At the DFT-HSE06 level, Pt6AuSb in Fm-3m (remark: without LO-TO splitting) shows an ω_max(Γ) of 182 cm^-1.
According to r²SCAN+D3(BJ)-ATM, anti-CdI2-type Ti2O in P-3m1, No. 164 ([1-100] axis strained uniaxially by -2%) has an electronic DOS in a window of about ±0.2 eV centered on the Fermi energy of 0.328 states/eV per atom, a mean Fermi speed of 4.167 10⁵ m/s, a strain energy per atom of 4.614 meV per atom and a tension-positive uniaxial stress of -6.053 GPa.
According to DFT-r2SCAN, Ag2MgSiO4 in I-42m, No. 121 (remark: without LO-TO splitting) has an ω_max(Γ) of 873 cm^-1.
According to r²SCAN+rVV10, W2HfMoS8 in P3m1, No. 156 has an E_form of -1.1 eV/atom.
According to DFT-HSE06, Fr2ScInI6 in Fm-3m, No. 225 (lattice parameters set to Fr2YInI6 values) has a calculated min. direct gap of 3.178 eV.
According to DFT-HSE06, CaPdZn in Imma, No. 74 has an average volume per atom of 19 Å3/atom.
According to DFT-HSE06, ordered Sn0.25Ge0.25Si0.5O2 in Immm, No. 71 has an electron band mass of 0.33 m_e.
According to PET-MAD-S 1.6 (machine-learned potential), RhIn2 in I4/mcm (remark: doubtful) has a K0 of 104 GPa.